Crystal; Method; D-band centre of top-layer Ru relative to the Fermi level [eV]
Ru(10-10); PBEsol; -1.56